Calculated properties

Compound  Space group  System  Theory  ⟨d_NN⟩ (Sb site, 5-fold coordination) [angstrom]
Ni3Sn2Sb2  C2/m  -  r2SCAN meta-GGA  2.613
HgZn2PSb  P4mm  on the lattice of HgZn2PAs  PBE+D3(BJ)  2.638
Ba4Y2ScSbSe10  Cm  -  r2SCAN meta-GGA  2.822